* hexagonal Ru (space group P6₃/mmc), migration of a substitutional Rh impurity atom into a neighboring V_Ru, 2.7 Å jump with fractional vector 1, 1, 0: r²SCAN (remark: not checked against measurements) forward hop barrier 2.23 eV
* cubic W (space group Im-3m), migration of a substitutional Ir impurity atom into a neighboring V_W, 2.74 Å jump with fractional vector 0.5, 0.5, 0.5: r²SCAN (remark: not checked against measurements) forward hop barrier 1.32 eV
* cubic Mo (space group Im-3m), migration of a substitutional Pd impurity atom into a neighboring V_Mo, 2.73 Å jump with fractional vector 0.5, 0.5, 0.5: RPBE (remark: not checked against measurements) forward hop barrier 0.67 eV
* cubic Au (space group Fm-3m), migration of a substitutional Ti impurity atom into a neighboring V_Au, 2.92 Å jump with fractional vector 0, 0.5, 0.5: GGA-PBEsol (remark: not checked against measurements; sensitive to the k-points; not relaxed in its magnetic state) forward hop barrier 1.05 eV
* cubic Al (space group Fm-3m), migration of a substitutional Cu impurity atom into a neighboring V_Al, 2.83 Å jump with fractional vector 0, 0.5, 0.5: GGA-PBEsol (remark: not checked against measurements) forward hop barrier 0.55 eV